Computed values

| compound | system | method | remark | core-level Co 2p3/2 binding energy (from the Fermi level, calibrated to one measured line) [eV] |
|---|---|---|---|---|
| bare Co(0001) | surface Co atom (bonded to H and 9 Co; level with the adsorbate-free surface's top heavy atom; one of 2 alike) beside the adsorbed product of the step OH* → O* + H* (earlier: OH is adsorbed alone), coverage 1.19 per nm² | r²SCAN ΔSCF on r²SCAN+rVV10 geometries | its calibration, in a metal, may not carry over; the product may have lower forms; about the mean of a spin-split line | 778.31 |